DFT results

According to r2SCAN+rVV10, an O vacancy near the interface of amorphous La2O3 on amorphous SiO2 (1.8 Å into the amorphous La2O3 from interface 1, total charge 0, reaction: the O vacancy + H2 → 2 H on its cations) (remark: one path at one site in one model; the top is that of the reactants' approach, before the bond breaks; a lower spin state wasn't relaxed; not checked against measurements) has an energy of the transition state relative to the neutral site alone and H2 in the gas of 0.08 eV.
According to RPBE, a normal Al-O bond in the near-interface region of Al₂O₃ on In-terminated InAs(001) (2.4 Å into the amorphous Al2O3 from interface 1, the upper cation-terminated (001) face of InAs against Al2O3, total charge 0, reaction: among the atoms of Al-O + H2, a step that breaks O-Al, O-Al, Al-O, Al-O, Al-O, Al-O and H-H and forms In-H, Al-O, Al-O, O-Al and O-H) (remark: one path at one site in one model; a more direct path may be much lower; HSE06 and r2SCAN have different tops; not checked against measurements) has an energy of the transition state relative to the neutral site alone and H2 in the gas of 1.80 eV.